Within r2SCAN+rVV10//rev-vdW-DF2, the decomposition of surface-bound CH3O to surface-bound CH3 and oxygen adatom on Cu(111) (remark: not checked against measurements) is found to have a Δ_rE for separately adsorbed species of 0.39 eV.
The reaction O-Mg(C5H5)* + NH3 → O-Mg(NH2)* + CpH (co-reactant's ligand exchange; following O-H* + MgCp2 → O-Mg(C5H5)* + CpH; the grafted Mg is bonded to one O and one OH of the surface) on hydroxylated α-cristobalite SiO2(101) with 4.9 single silanols per nm² (1.63 nm² cell) was studied in ωB97M-V//r2SCAN+rVV10 (remark: not checked against measurements; other bonds change too), where its overall reaction energy, from separated reactants to separated products equals -0.63 eV, its reaction energy from separated reactants to adsorbed products, before desorption equals -1.24 eV and its product desorption energy equals 0.61 eV.
the surface reaction RuF5(ads) + Zn(ads) → RuF4(ads) + ZnF(ads) on Ru(0001) was studied in RPBE//rev-vdW-DF2 (remark: this method puts whole depositions too far uphill), where its Δ_rE for separately adsorbed species equals -0.70 eV.
Within r2SCAN+rVV10, the reaction N-H* + Hf(OiPr)4 → N-Hf(OiPr)3* + iPrOH (Hf(OiPr)4 = tetraisopropoxohafnium) on non-crystalline Si3N4 with 4.3 surface NH2 and 4.3 surface NH per square nanometer (2.33 nm² cell) (remark: not checked against measurements; its edge-sharing tetrahedra may be unusually reactive; one patch of a glass that a learned potential made; the slab has a lower form) is found to have a reaction energy to the adsorbed products, relative to the separated reactants of -1.28 eV, an energy of the separated products relative to the separated reactants of -0.59 eV and a by-product desorption energy of 0.69 eV.
dissociation of adsorbed SiClI into adsorbed SiI and an adsorbed Cl atom on Si-terminated IrSi(011) (axes b < a < c) was studied in rev-vdW-DF2 (remark: not checked against measurements; an adsorbate has partly split), where its Δ_rE for separately adsorbed species equals 0.04 eV.
Within rev-vdW-DF2//r2SCAN+rVV10, the reaction Zr(NMe2)4 → Zr(NMe2)3* + NMe2* (Zr(NMe2)4 = tetrakis(dimethylamido)zirconium) on bare Mo(110) slab (1.12 nm² cell) (remark: not checked against measurements) is found to have a reaction energy to the adsorbed products, relative to the separated reactants of -3.54 eV.
The reaction Si-O + H2S → Si-SH + H-O of one molecule with one Si-O bond in OSG network (SiCOH) of composition Si27C18O45H54 with 1.5 silicon atoms per CH3 group (at one 1.62 Å bond picked as typical, with the attacked Si bonded to 3 O and 1 C, and the leaving O to 2 Si at an angle of 150° to the bond) was studied in PBE0-D3(BJ) on r2SCAN+rVV10 geometries (remark: the same calculation in r2SCAN+rVV10 missed its lab check on reaction energies; the glass is a bond-switching model), where its Δ_rE relative to the infinitely separated molecule and glass, negative if exoergic equals 0.86 eV.
the reaction Ti(CH3CH(CH3)O)(NH)* + H* → Ti(NH)* + CH3CH(CH3)OH* on N/Ti-terminated TiN(100) was studied in RPBE//rev-vdW-DF2 (remark: this method puts whole depositions too far uphill), where its Δ_rE for separately adsorbed species equals 1.72 eV.